Calculated properties

[r²SCAN + T-matrix and Boltzmann transport] zinc-blende GaAs (space group F4̄3m), Li interstitial, q = +1, no scattering by free electrons or holes (remark: this method missed its lab check on dopants that give free carriers; the defect's scattering is probably a little low): threshold defect concentration (lowering the lattice thermal conductivity at 300 K by 10%) = 5.1e+19 cm⁻³
[a mean-field microkinetic model on optB88-vdW//rev-vdW-DF2 (worse than guessing on published processes)] CoAl thermal ALD recipe (pulse 1: Co(Me-amd)2, pulse 2: Al(CH₃)₃, starting surface: Al/Co-terminated CoAl(110)), doses: 10 Pa for 2 s then 100 Pa for 10 s, with 5 s purges, Me-amd: N,N'-dimethylacetamidinate (remark: this model missed its lab check; the model has no sink for the precursor's carbon, so any that stays limits growth; no growth of CoAl, with solid C favoured; that may be false, as this functional puts deposition too far uphill): net Al growth per cycle (100 °C) = 0.00 atoms/nm², net Co growth per cycle (100 °C) = 0.00 atoms/nm²
[HSE06 on r²SCAN geometries] InGaZnO₄ (amorphous), O atom (bonded to 1 In and 2 Zn; 3.79 Å from the defect) at interstitial H (charge +1; as a hydroxyl; nearest metals In at 2.5 Å, Ga at 2.5 Å, Zn at 2.5 Å, In at 2.5 Å and In at 3.0 Å) (remark: such values missed their lab check; a learned potential made the glass): quadrupole coupling C_Q of ¹⁷O = 6.09 MHz
[DFT (PBEsol)] rock salt GaN with Dy on 16.7% of the cation sites, stress-free, one quasi-random Ga40Dy8N48 cell (remark: not checked against measurements): lattice constant a = 4.432 Å
[rev-vdW-DF2] cyclo[CH(SiH3)CHCHCHCH] adsorbed on Co/Si-terminated CoSi2(110): zero-point energy change on adsorption = 0.01 eV, net Bader charge on the adsorbate = -1.15 e, work function change on adsorption (one adsorbate per 1.21 nm²) = -0.50 eV, highest harmonic wavenumber of the adsorbate = 3102 cm-1
[ωB97X-D3(BJ)] gaseous YFCl2, name: dichlorofluoroyttrium: harmonic wavenumber (mode 1 of 6 in ascending order) = 48 cm-1, harmonic wavenumber (mode 2 of 6 in ascending order) = 79 cm-1, harmonic wavenumber (mode 3 of 6 in ascending order) = 120 cm-1, harmonic wavenumber (mode 4 of 6 in ascending order) = 350 cm-1, harmonic wavenumber (mode 5 of 6 in ascending order) = 394 cm-1, harmonic wavenumber (mode 6 of 6 in ascending order) = 602 cm-1
[DFT (r2SCAN)] monoclinic HfO₂ (space group P2₁/c), H interstitial adjacent to the H interstitial, total magnetic moment 1 μB for q = -1 and 0 μB for q = -2, metastable configuration at q = -2 (remark: one charge is never the lowest (negative U); the pair isn't bound at some charges; one vibration describes it poorly; the carrier changes its orbital on the way; from an extrapolated curve; such barriers missed their lab check, and real ones can be far lower): classical capture barrier from the configuration-coordinate curves (electron capture at charge -1) = 0.17 eV
[HSE06 + Boltzmann transport with a constant mean free path] Bi7Cu4S12 (space group C2/m), r2SCAN structure, axes b < c < a (remark: the same calculation in r2SCAN missed its lab check; a component's sign depends on the scattering that is assumed; so anisotropic that a polycrystal's value can lie far from the mean): ordinary weak-field Hall coefficient at 295 K (negative if electron-like) (averaged over directions) = -95.1 ×10⁻¹⁰ m³/C
[DFT (r2SCAN)] amorphous InZnO_x (In/Zn = 1/1), O atom (bonded to 3 In; 2.07 Å from the defect) at interstitial H (charge +1; as a hydroxyl; nearest metals Zn at 2.3 Å, Zn at 2.5 Å, In at 2.7 Å, Zn at 2.7 Å and In at 2.9 Å) (remark: not checked against measurements; a learned potential made the glass; includes a lasting rearrangement of the glass; without the cell's charged background, about 0.2 eV higher per unit of positive charge; with the core hole its sign may differ): initial-state O 1s binding-energy shift (relative to its element's mean in the defect-free film) = 0.06 eV, initial-state O 1s binding-energy shift (relative to the same atom without the defect) = -0.02 eV
[hybrid DFT (HSE06)] N replacing O, plus added H, near the interface of an amorphous HfO₂ layer on amorphous In₃GaZn₂O₈, 6.4 Å into the a-In₃GaZn₂O₈ from interface 1 (remark: one site in one model): net spin moment (charge state +2) = 0.00 μB
[ωB97M-V/SMD//B3LYP-D4] the aqueous cleavage of the Ga-O bond of [Ga(H2O)5-OH2]³⁺ by water, 3 further explicit waters, in pure water, water exchange (remark: this method missed its lab check; continuum solvation is poor at so high a charge; ωB97M-V's barriers on metals are below measured ones): gas-phase electronic part of the Gibbs energy barrier at 25 °C = 86.7 kJ/mol, continuum solvation part of the Gibbs energy barrier at 25 °C = -30.7 kJ/mol, zero-point part of the Gibbs energy barrier at 25 °C = -4.7 kJ/mol, thermal enthalpy part of the Gibbs energy barrier at 25 °C = -1.6 kJ/mol, entropic (-TΔS) part of the Gibbs energy barrier at 25 °C = 2.9 kJ/mol
[DFT (r2SCAN)] CsCl-type ScAl(110) carrying a lone N adsorbate in every surface cell, 128 Å² surface supercell (remark: the bare face reconstructs in this cell): mean Al-N bond length between added atoms and the substrate = 1.99 Å, mean Sc-N bond length between added atoms and the substrate = 2.13 Å